DFT results

Q: What does r2SCAN+D3(BJ) give for a neutral copper vacancy (VCu) in orthorhombic CuTe (32-atom cell)?
A: The mean outward shift of the defect site's first shell of neighbours is -0.081 Å and the largest shift of a host atom is 0.201 Å.

Task: estimate the DFT (PBEsol) result for a (100) film of TaAs (about 9 Å thick, with Ge for the outermost As).
Answer: work function 4.7 eV